Calculations on a C atom (bonded to H and 2 C, and to Ru of the surface; one of 4 alike) of intact adsorbed benzotriazole on bare Ru(0001) (coverage 0.99 per nm²) with PBEsol ΔSCF on r2SCAN+rVV10 geometries (remark: not checked against measurements) yield a core-level C 1s binding-energy shift (relative to C bonded to H and 2 C in gaseous benzotriazole, a mean over 4 such atoms, after adding the adsorbate-free surface's work function) of -1.12 eV. With r2SCAN on r2SCAN+rVV10 geometries, we obtain for the adsorbed product of the step O-H* + O-Hf(NEtMe)3* → (O)2Hf(NEtMe)2* + HNEtMe (earlier: Hf(NEtMe)4 binds at O-H and loses NEtMe as HNEtMe) on OH-terminated amorphous HfO<sub>2</sub> (6.7 OH nm⁻²) (surface coverage 0.84 nm⁻²) (remark: one small patch, and a learned potential made the glass; the product may have lower forms) a ΔVL on adsorption with respect to the adsorbate-free substrate of 0.17 eV. Calculations on thermal ALD of Al3Ti on Al-terminated Al3Ti(110) from Ti(N(CH3)2)4, then AlH3(N(CH3)3) (doses: 10 Pa for 2 s then 100 Pa for 10 s, with 5 s purges) with a mean-field microkinetic model on r2SCAN+rVV10//rev-vdW-DF2 (worse than guessing on published processes) (remark: this model missed its lab check; the model has no sink for the precursor's carbon, so any that stays limits growth; saturation is unsure, as dense layers rebuild the surface; the cycles deposit an excess of the co-reactant's metal, with solid AlN favoured; the co-reactant alone keeps depositing its own metal; not yet steady) yield a net growth per cycle (GPC) of Al at 200 °C of 15 atoms/nm² and a net growth per cycle (GPC) of Ti at 200 °C of 0.00 atoms/nm². With r2SCAN+rVV10, we obtain for polar orthorhombic HfO<sub>2</sub> (space group Pca2_1) with 9.38% of the cations replaced by Y and 9.38% by V (zero stress, one Hf<sub>26</sub>Y<sub>3</sub>V<sub>3</sub>O<sub>64</sub> special quasirandom structure (SQS)) a density ρ of 9.369 g/cm³.